| Formula | Space group | Functional | Remark | Net magnetic moment [μB/atom] |
|---|---|---|---|---|
| Ac2ZnGeO6 | Fm-3m | r2SCAN meta-GGA | - | 0.00 |
| KLi2Sb | Fm-3m | HSE06 hybrid DFT | - | 0.00 |
| scheelite-type ErNbO4 | - | r2SCAN meta-GGA | 4f moments left out | 0.00 |
| LiY2Ti2O5S2 | Immm | r2SCAN meta-GGA | the magnetic order is undecided | 0.07 |
| K2(ClF4)(HF2) | P4/mbm | HSE06 hybrid DFT | - | 0.00 |
| AcCu2Ag3 | P6/mmm | r2SCAN meta-GGA | - | 0.00 |
| HfMoAl | Cmcm | r2SCAN meta-GGA | - | 0.00 |
| Y2PSe | R-3m | r2SCAN meta-GGA | - | 0.00 |
| Li4Zn7Ge3P10 | C2 | r2SCAN+rVV10 | - | 0.00 |
| InGe2Br4F3 | P-6m2 | rev-vdW-DF2 | - | 0.00 |
| Fe3V3AsSe3 | R3m | r2SCAN meta-GGA | - | 0.00 |
| Li2ZnGa | F-43m | r2SCAN+rVV10 | - | 0.00 |
| Sc2TcAu | Fm-3m | r2SCAN meta-GGA | - | 0.00 |
| ThCoP | P-6m2 | r2SCAN meta-GGA | - | 0.00 |
| BeAuC2N3 | Pmmn | r2SCAN+rVV10 | - | 0.00 |
| PbBeF4 | I-42m | r2SCAN+rVV10 | - | 0.00 |
| MoAlB3 | Cmcm | r2SCAN meta-GGA | - | 0.00 |
| CaAu2 | Imma | r2SCAN+rVV10 | - | 0.00 |
| LiGaCl4 | P21/c | r2SCAN+D4 | - | 0.00 |
| Li2BC | P-6m2 | r2SCAN meta-GGA | - | 0.00 |
| La2O2(CO3) | Cmcm | r2SCAN+D4 | - | 0.00 |
| Ti2AlB2 | P63/mmc | r2SCAN+rVV10 | - | 0.00 |
| Cs2Au | Fm-3m | r2SCAN meta-GGA | - | 0.22 |
| Ba(OCN)I | Pnma | r2SCAN+rVV10 | - | 0.00 |
| ThSi2As4 | Cccm | r2SCAN meta-GGA | - | 0.00 |
| Lu2Hf2TaAg3 | P4/mmm | r2SCAN meta-GGA | - | 0.00 |
| LaH | R-3m | r2SCAN+rVV10 | - | 0.33 |
| BiSbAsF9 | C2 | r2SCAN meta-GGA | - | 0.00 |
| Pb(BH4)2 | Pa-3 | r2SCAN meta-GGA | - | 0.00 |
| BaZnTiO4 | Cc | r2SCAN meta-GGA | - | 0.00 |
| LaPdO2F | Pnma | r2SCAN meta-GGA | - | 0.00 |
| BiAlTeO6 | P-31c | HSE06 hybrid DFT | - | 0.00 |